Calculated properties

Co₂TiB₄ (space group Immm), neutral vacant cobalt site, 35-atom simulation cell
functional: r2SCAN meta-GGA
average outward relaxation of the first-neighbor shell around the defect: 0.011 Å
maximum atomic displacement in the host lattice: 0.040 Å

IrLiNa₂Cl₆ (space group R3), neutral vacant lithium site, 40-atom simulation cell
functional: r2SCAN meta-GGA
average outward relaxation of the first-neighbor shell around the defect: 0.124 Å
maximum atomic displacement in the host lattice: 0.366 Å